a threefold-coordinated Ga atom with one dangling bond and three As neighbours, near the interface between Al2O3 and In0.5Ga0.5As(110) (0.8 Å into the In0.5Ga0.5As from interface 2, the lower (110) face of In0.5Ga0.5As against Al2O3, total charge 0, reaction: Ga-H → bare Ga + H in a nearby bond) was studied in r2SCAN (remark: one path at one site in one model; the bonds that change differ from those named; not checked against measurements), where its Ea,fwd equals 1.43 eV.

Within r2SCAN, a dangling O bond (one Ge back-bond) in the near-interface region of GeO2 on Ge(110) (1.8 Å into the amorphous GeO2 from interface 1, total charge 0, reaction: O-H → bare O + H in a nearby bond) (remark: one path at one site in one model; not checked against measurements) is found to have an Ea,fwd of 2.86 eV, a barrier height for the reverse reaction of 0.83 eV and a reaction energy of 2.02 eV.

regular Si–O bond, near-interface, SiO2 on 4H-SiC polar faces, model #4 (1.4 Å into the amorphous SiO2 from interface 1, the Si face, (0001), of 4H-SiC against SiO2, total charge 0, reaction: Si-O + H2O → Si-OH + H-O) was studied in RPBE (remark: one path at one site in one model; not checked against measurements), where its Ea,fwd equals 1.60 eV, its barrier height for the reverse reaction equals 0.51 eV and its reaction energy equals 1.09 eV.